Simulation summary

When the (7 7 -1) free surface of Ir (iridium) in Fm-3m (unreconstructed, vicinal to (110)) is calculated with DFT (PBEsol) (remark: not checked against measurements), the surface energy is 3.27 J/m2. When a slab model of the antipolar orthorhombic Pbca Hf0.5Zr0.5O2 (211) surface (free-standing, 5 cation layers) (indexed on a 10.0 × 5.2 × 5.1 Å cell, Hf and Zr in alternate planes, at +3% biaxial strain, bare) is calculated with LDA on r²SCAN+rVV10 geometries (remark: not checked against measurements; it may have no barrier to the lower form; only metastable), the surface energy (mean of both faces, relative to the equally strained crystal) is 1.46 J/m2, the energy relative to the bulk monoclinic (P21/c) phase without strain is 569.5 meV per cation and the magnitude of the difference between its faces' vacuum levels is 0.08 eV. We ran PBEsol on r²SCAN+rVV10 geometries on a free-standing (210)-cut slab of Pbca TiO2 (brookite) containing 4 layers of metal atoms (indexed on a 9.2 × 5.4 × 5.1 Å cell, with 7 H2O taken up on each face per 73 Å² cell) (remark: the same calculation in r2SCAN+rVV10 missed its lab check) and found that its surface energy (mean of both faces, relative to the crystal and free H2O at 0 K) is -0.68 J/m2 and its energy change from the bare film (per H2O taken up, negative if favorable) is -0.957 eV. We ran DFT (PBEsol) on the (322) surface of W in Im-3m (unreconstructed, vicinal to (211)) (remark: not checked against measurements) and found that its surface energy is 3.94 J/m2. In experiments on W (Im-3m), the mean surface energy is 2.9 J/m² (crystal-vapour). When a free-standing (010) slab of polar orthorhombic (Pca21) HfO2 with 6 cation layers (polar axis c, at -1.5% biaxial strain, bare) is calculated with LDA on r²SCAN+rVV10 geometries (remark: not checked against measurements; it may have no barrier to the lower form; only metastable), the surface energy (mean of both faces, relative to the equally strained crystal) is 2.39 J/m2, the energy relative to the bulk monoclinic (P21/c) phase without strain is 683.0 meV per cation and the magnitude of the difference between its faces' vacuum levels is 0.00 eV.